DFT results

| compound | case | theory | remark | result |
|---|---|---|---|---|
| bare molybdenum(110) | reaction MoO2Cl2 → MoOCl2* + O* at a full inhibitor layer of butanoic acid (bound by nPrCOOH → C4H7O* + O* + ½ H2; 3.9 per nm²), in-plane cell area 1.54 nm² | optB88-vdW//r²SCAN+rVV10 | not checked against measurements; the inhibitors move aside, over an unknown barrier | ΔEr for forming the adsorbed products from the non-interacting reactants -2.19 eV |
| CHCHCHC* → CHCHC* + CH* on Ru(0001) | - | rev-vdW-DF2 | not checked against measurements | reaction energy with each species adsorbed separately -0.01 eV |